Simulation summary

compound & space group & case & theory & remark & result \\
\hline
inward N diffusion at Ir(111) & - & the most weakly bound atom of an adsorbed layer of 5.2 N atoms/nm² (3 per cell), with the others left on the surface, from its most stable site up to 2.15 Å deep to that 2.15 to 4.3 Å deep & BEEF-vdW on rescaled rev-vdW-DF2 geometries & not checked against measurements & zero-point-exclusive overall barrier height 2.84 eV \\
Ti & P63/mmc & randomly placed interstitial C atoms, 3.1 per 100 lattice sites & GGA-PBEsol & - & mass density 4.73 g/cm^3; volume dilatation referred to a perfect lattice of as many sites (uncertain by no less than 0.5 percentage points) 1.3 % \\
gaseous In(iPr-amd) & - & iPr-amd: N,N'-diisopropylacetamidinato & PBE0-D3(BJ) & - & shortest centre–ligand In–N bond length 2.319 Å; longest In-N bond length, centre to ligand 2.325 Å; IAO charge on the central In 0.36 e; QTAIM charge on the central In 0.65 e \\
adlayer of Cp on Ni/Si-terminated NiSi(010) (axes b < a < c) & - & 1.73 nm² cell & rev-vdW-DF2 & not checked against measurements; a forced packing, past saturation & average formation energy per adsorbate at a coverage of 5.2 nm⁻², relative to gas-phase CH4 and H2 5.81 eV \\
amorphous Si3N4 with NH2 and NH surface densities of 4.3 and 4.3 nm⁻², respectively & - & F atom (bonded to W, and to Si of the surface) of intact adsorbed WF6, coverage 0.86 per nm² & PBEsol ΔSCF on r2SCAN+rVV10 geometries & its lab check passed, but had no case like this; one small patch, and a learned potential made the glass; the surface is metastable, as it has a lower form; partly dissociated, with a bond stretched by over 18% & F 1s core-electron binding energy (CEBE) from the adsorbate-free substrate's vacuum level on a scale anchored to one measured line 689.23 eV \\
oxygen vacancy with incorporated nitrogen near the interface between amorphous HfO2 and the amorphous InGaZn4O7 beneath it & - & 1.8 Å into the amorphous InGaZn4O7 from interface 1 & HISS & one site in one model; includes a wider rearrangement of the stack; the same calculation in HSE06 missed its lab check & E_t − E_v (+4/+3), a-InGaZn4O7 2.16 eV \\
reaction Si2H6* → 2 SiH3* on Si-terminated tetragonal MoSi2(112) precovered with 7.3 O per nm² & - & 1.24 nm² cell & rev-vdW-DF2 & not checked against measurements; the surface itself rearranges; the layer rearranges into a lower form than its reference; the layer has a lower arrangement that the search missed; may include a further rebuilding of the surface & ΔE_rxn (species adsorbed separately) -1.60 eV \\
La2Pd2In & P4/mbm & r2SCAN structure & r2SCAN meta-GGA & - & areal ballistic conductance for transport normal to the (001) plane 0.392 ×10¹⁵ S/m²; areal ballistic conductance for transport normal to the (100) plane 0.401 ×10¹⁵ S/m²; areal ballistic conductance for transport normal to the (110) plane 0.404 ×10¹⁵ S/m²; areal ballistic conductance for transport normal to the (101) plane 0.413 ×10¹⁵ S/m²; areal ballistic conductance for transport normal to the (111) plane 0.423 ×10¹⁵ S/m² \\
amorphous SiO2 with 4.1×10¹⁴ OH/cm² & - & reaction Ru(PhEt)(Et-chd) → Ru(PhEt)* + Et-chd (Ru(PhEt)(Et-chd) = (1-ethyl-1,4-cyclohexadiene)(ethylbenzene)ruthenium) at a full inhibitor layer of bis(dimethylamino)dimethylsilane (bound by SiMe2(NMe2)2 + H* → SiC4H12N* + C2H7N; 2.1 per nm²), 1.45 nm² cell, gas at 10 Pa & transition-state theory on r2SCAN+rVV10 & not checked against measurements; from a constrained structure, not a true saddle; one patch of a glass that a learned potential made; the slab has a lower form; the true top may be higher; with estimated vibrations & Arrhenius E_a of the reaction from the adsorbed state at 250 °C 2.94 eV; log10(A / s⁻¹) for the reaction from the adsorbed state at 250 °C 13.1; lg(k/s⁻¹) for the reaction starting from the adsorbed state, 250 °C -15.3; log10 of the probability of reaction per gas-surface collision at 250 °C -27.2 \\
F-transfer step from adsorbed BF2 to the Mo(321) surface, BF2* → BF* + F* & - & - & RPBE//rev-vdW-DF2 & not checked against measurements & ΔE_rxn (species adsorbed separately) -1.26 eV \\
Langmuir–Hinshelwood step H* + TiBr4* → TiBr3* + HBr* over silicon-terminated C49-TiSi2(021) (a < c < b cell) & - & - & harmonic transition-state theory on rev-vdW-DF2 & this method missed its lab check on barriers; probably too high; only an estimate, as no saddle converged & log₁₀(k_1/s⁻¹), forward step, per site with θ = 1 for each adsorbed reactant, T = 200 °C 7.0; log₁₀(k_1/s⁻¹), forward step, per site with θ = 1 for each adsorbed reactant, T = 300 °C 8.4; log₁₀(k_1/s⁻¹), forward step, per site with θ = 1 for each adsorbed reactant, T = 400 °C 9.3 \\
Sc_Al–Sc_Al complex at the 180° (21-30) DW in wurtzite-phase AlN & - & an IDB* with a kink every 2½ cells, whose step moves those kinks, charge 0, defect at (0.333, 0.667, 0) and (-0.333, 0.333, 0.5) of the non-polar parent's cell, one defect per 82 Å² of wall & HSE06 on r2SCAN+rVV10 geometries & not checked against measurements & overall energy barrier for the domain wall to pass the defect, easier direction 1.095 eV; maximum cumulative energy rise as the domain wall passes the defect, harder direction 1.095 eV; barrier to domain-wall motion in the defect-free reference, same wall area 1.011 eV \\
dissociative electron attachment to gas-phase GeHBr yielding H⁻ and GeBr & - & - & r2SCAN-D4//ωB97X-D3(BJ) & not checked against measurements & reaction threshold energy from thermochemistry at 0 K 2.02 eV \\
amorphous InGaZnO_x (In/Ga/Zn molar ratio 1/3/2) & - & O atom (neighbours Ga at 1.92 Å (which has 3 O), Ga at 1.99 Å (4 O), Zn at 2.09 Å (5 O), In at 2.29 Å (5 O); 2.83 Å from the defect) at an O vacancy holding one H (charge 0; as H on metal; the missing O was bonded to 2 Ga and 1 Zn; nearest metals Ga at 1.7 Å, Zn at 1.9 Å, Ga at 1.9 Å, Ga at 2.9 Å and Zn at 3.5 Å) & HSE06 on r2SCAN geometries & a learned potential made the glass; this form is never the stable one in HSE06 & s-projected atomic spin population (PAW sphere) 0.005 electrons; p component of the local spin magnetization in the PAW sphere 0.031 electrons \\
Si2N2O in the amorphous state & - & one H2O molecule, at one cell's bottleneck, centred 1.94 Å from the nearest atom of the undisturbed glass, closest contact H to O 1.62 Å & rev-vdW-DF2 on r2SCAN+rVV10 geometries & not checked against measurements; a learned potential made the glass; for the intact gas, which may also react with the glass; the gas reacts beyond the saddle & bottleneck energy of the easiest permeation path through the glass, relative to the permeant in vacuum 2.27 eV; diffusion energy barrier ΔE_diff (top of the easiest pathway through the glass, with the lowest-energy site as zero) 2.84 eV \\
cyclo[C(CH2CH3)(O)CHCCHCHCH](ads) → CH3CH2C(O)CHCCHCHCH(ads) on Ru(0001) & - & - & harmonic transition-state theory on RPBE//rev-vdW-DF2 & - & log10 of the forward rate constant in s⁻¹ at 200 °C 3.9; log10 of the forward rate constant in s⁻¹ at 300 °C 5.5; log10 of the forward rate constant in s⁻¹ at 400 °C 6.7; 300 °C reverse rate constant, log10(k/s⁻¹) -0.6 \\